Computed values

formula  symmetry  theory  result
Ba2InAl7  P-4m2  r2SCAN  interband imaginary permittivity ε″ at 0.5 eV 26; interband imaginary permittivity ε″ at 0.75 eV 26; interband imaginary permittivity ε″ at 1 eV 22; interband imaginary permittivity ε″ at 1.25 eV 20; interband imaginary permittivity ε″ at 1.5 eV 25; interband imaginary permittivity ε″ at 2 eV 33
SnGaAuPdBa  No. 129  r2SCAN  interband imaginary permittivity ε″ at 3 eV 6.1; interband imaginary permittivity ε″ at 5 eV 6.1